Computed values

When HfCr₂SiC₄ in No. 156 is calculated with AM05 (remark: doubtful: the average over energy may be far from the value at the Fermi level itself, and can even change the other way), the density of states within about 0.2 eV of the Fermi level is 0.503 states/eV per atom.

We ran r2SCAN on CrMn₂Ga in No. 225 ((001) in-plane biaxial strain of +1.2%) (remark: doubtful: the run may have ended in a false, metastable or unconverged electronic or spin state) and found that its density of states within about 0.2 eV of the Fermi level is 0.888 states/eV per atom, its mean Fermi velocity is 3.739 10⁵ m/s, its spin polarisation near the Fermi level is -39.80 %, its largest spin moment on one atom is 3.925 μB, its energy relative to the unstrained cell is 0.126 meV/atom and its mean in-plane stress, positive in tension is 0.004 GPa.

We ran r2SCAN+D3(BJ) on ZrSSe in P-3m1 (on the lattice of PtSSe) and found that its density of states within about 0.2 eV of the Fermi level is 0.125 states/eV per atom.

We ran r2SCAN on InSn in P4/mmm (-1% uniaxial strain along [100]) and found that its density of states within about 0.2 eV of the Fermi level is 0.481 states/eV per atom and its mean Fermi velocity is 11.94 10⁵ m/s.

When LaYS₂ in No. 166 is calculated with PBEsol, the density of states within about 0.2 eV of the Fermi level is 0.500 states/eV per atom, the mean Fermi velocity is 6.492 10⁵ m/s, the Drude plasma energy (mean over directions) is 5.874 eV, the Drude plasma energy (in the basal plane) is 5.744 eV, the Drude plasma energy (along c) is 6.127 eV and the resistivity times mean free path, ρλ (mean over directions) is 11.61 10⁻¹⁶ Ω m².

We ran r2SCAN on Pd4AuIn in C2/m (at 6 GPa) and found that its density of states within about 0.2 eV of the Fermi level is 0.394 states/eV per atom.

When Pt3S2 in R32 is calculated with rSCAN, the density of states within about 0.2 eV of the Fermi level is 0.354 states/eV per atom.

When BaSrHfNbO₆ in No. 216 is calculated with HSE06, the density of states within about 0.2 eV of the Fermi level is 0.203 states/eV per atom.

When SrMgAgSi₂ in No. 119 is calculated with HISS+SOC, the density of states within about 0.2 eV of the Fermi level is 0.173 states/eV per atom.

When ZrV₃C₄ in No. 221 (cell parameters taken from TaV₃C₄) is calculated with r2SCAN, the density of states within about 0.2 eV of the Fermi level is 0.511 states/eV per atom.

When Rh₂PtAl₃ in No. 123 is calculated with LAK, the density of states within about 0.2 eV of the Fermi level is 0.417 states/eV per atom.

We ran r2SCAN on IrCu2 in P-3m1 and found that its density of states within about 0.2 eV of the Fermi level is 0.680 states/eV per atom, its mean Fermi velocity is 4.310 10⁵ m/s, its Drude plasma energy (mean over directions) is 6.766 eV, its Drude plasma energy (in the basal plane) is 7.062 eV, its Drude plasma energy (along c) is 6.132 eV and its resistivity times mean free path, ρλ (mean over directions) is 7.865 10⁻¹⁶ Ω m².

When ZrAg5Ga in P4/mmm (on the lattice of ZrPd5Ga) is calculated with HSE06, the density of states within about 0.2 eV of the Fermi level is 0.702 states/eV per atom.

When HfIrCu₄ in No. 216 is calculated with HSE06, the density of states within about 0.2 eV of the Fermi level is 0.620 states/eV per atom.

We ran optB88-vdW on LaIn2Al in P4/mmm and found that its density of states within about 0.2 eV of the Fermi level is 0.499 states/eV per atom.

We ran PBEsol+SOC on WVS₃Se in No. 156 ((0001) in-plane biaxial strain of +0.5%) and found that its density of states within about 0.2 eV of the Fermi level is 0.372 states/eV per atom, its largest spin moment on one atom is 0.679 μB and its largest orbital moment on one atom, in size is 0.005 μB.